First-principles data

Si0.5Ge0.5(100)-(2×1), with one H on each dimer atom, then modified (added HCl: 2.4 per nm²), recoil ejection of GeH2 from the surface, kick along the outward normal to the group GeH2 as a whole, which has 2 Ge-Ge bonds to the surface and whose Ge lies 3.11 Å below the highest atom, 1.22 nm² cell at 0 K / RPBE on r²SCAN geometries (remark: not checked against measurements) / ΔE for removal of neutral GeH₂ to infinity (all atoms frozen) 3.35 eV
Si(111), with one OH on each top Si atom, recoil ejection of H from the surface, outward normal impulse on the hydrogen atom, bound to 1 surface oxygen atom and recessed 0.01 Å from the highest atom, 1.15 nm² simulation cell at 0 K / DFT-r2SCAN (remark: this method missed its lab check on differences between elements' cohesive energies) / energy to remove a neutral H atom to infinity without relaxation 4.52 eV
alpha-cristobalite SiO₂ (101) (chlorine coverage: 4.9 atoms/nm²), recoil ejection of Cl from the surface, T = 0 K, cell area A = 1.63 nm², outward recoil ⊥ surface, outermost Cl bound to 1 surface Si / RPBE on r²SCAN geometries (remark: not checked against measurements) / energy to remove a neutral Cl atom to infinity without relaxation 4.69 eV
β-Si3N4(0001) with 6.0 F and 6.0 NH per nm², recoil ejection of SiF from the surface, SiF recoiling as a unit along the outward normal, bound to the surface by 3 Si–N bonds, its Si initially 1.28 Å below the uppermost atom, 1.50 nm² supercell at 0 K / DFT-r2SCAN (remark: not checked against measurements) / ΔE for removal of neutral SiF to infinity (all atoms frozen) 13.22 eV